Simulation summary

According to PBE0-D3(BJ)/SMD//B3LYP-D4 with no outer waters, the aqueous conversion of [Hg(C2H7NO)(H2O)3]²⁺ (roughly trigonal bipyramidal, singlet, ligand bound by 1 alcohol OH and 1 amine N, protonated at coordinated alcohol O) to [Hg(C2H7NO)(H2O)2]²⁺ (seesaw, singlet, ligand bound by 1 alcohol OH and 1 amine N, protonated at coordinated alcohol O) (balanced by liquid water; ligand, in any protonation state: ethanolamine) (remark: not checked against measurements) has a standard Gibbs free energy change at 25 °C of -3.2 kJ/mol.

At the PBE0-D3(BJ)/SMD//B3LYP-D4 with no outer waters level, the aqueous conversion of [Cu(C2H8N2)(OH)(H2O)2]⁺ (square pyramidal, doublet, ligand bound by 2 amine N) to [Cu(C2H8N2)(OH)(H2O)]⁺ (square planar, doublet, ligand bound by 2 amine N) (balanced by liquid water; ligand, in any protonation state: ethylenediamine) (remark: not checked against measurements) shows a standard Gibbs free energy change at 25 °C of -1.8 kJ/mol.